Simulation summary

Compound, Symmetry, Method, Formation energy relative to the convex hull [meV per atom], Atomisation energy per atom [eV atom⁻¹], Theoretical density [g/cm^3]
C10H18N4O3, Cmcm, r2SCAN+rVV10, 180, 4.46, 1.43